When LiGaSSe (I212121) (-3% biaxial strain in the (010) plane) is calculated with PBEsol (remark: without LO-TO splitting), the maximum zone-center phonon frequency (no LO-TO splitting) is 397 cm⁻¹.
When Cs4OCl2 (I4/mmm, #139) is calculated with N12 (remark: without LO-TO splitting), the maximum zone-center phonon frequency (no LO-TO splitting) is 219 cm⁻¹.